Within PBEsol, VNbSc2O8 (Amm2) is found to have a lowest photon energy hν with α ≥ 10 μm⁻¹ of 3.731 eV, a reflectance R at λ = 589 nm of 16.11 %, a refractive index at a wavelength of 589 nm of 2.341, an absorption index k at 589 nm of 0.000, a refractive index at a wavelength of 193 nm of 2.175 and an absorption index k at 193 nm of 1.357.
Within PBEsol, the (001) surface of Ni2HfSi (Pmma) (6.0 Å film) is found to have a surface energy per unit area of 2.7 J m-2.
AgRhMg6 (I4/mmm) was studied in TM, where its calculated bandgap energy equals 0.0 eV.
Co2NiGe2 (P-6m2) was studied in HSE06 (remark: not the ground state), where its net spin moment equals 0.6 μ_B/atom.
RuPdSrGe2 (I-4m2) was studied in LDA (VWN), where its DOS near E_F (about ±0.2 eV) equals 0.354 states/eV per atom.
Within PBEsol, the (110) face of MnCs2Br6 (Fm-3m) (11.2 Å slab) is found to have a net spin moment of 0.3 μ_B/atom.
Within PBEsol, the (100) surface of CoGa3 (P42/mnm) (15.5 Å film) is found to have a surface energy per unit area of 1.8 J m-2.
Within r2SCAN+rVV10, Pb at the Sb position in Rh7Yb4Sb6 (Im-3m) (1/24 substitution) is found to have a DOS near E_F (about ±0.4 eV) of 3.638 states/eV per atom.
Within HSE06, the (010) face of Co4IrRu (Amm2) (6.5 Å slab) (remark: doubtful: it includes the strain energy of another functional's geometry) is found to have a surface energy per unit area of 2.0 J m-2.
Within r2SCAN, the (001) surface of In5Sn2 (C2/m) (7.4 Å film) (remark: doubtful) is found to have a DOS near E_F (about ±0.2 eV) of 0.500 states/eV per atom.
Within HSE06, MoB (I41/amd) is found to have a DOS near E_F (about ±0.2 eV) of 0.271 states/eV per atom.
The (100) surface of MgCd4O5 (I-4) (7.8 Å film) was studied in PBEsol, where its electron affinity (EA) equals 5.3 eV.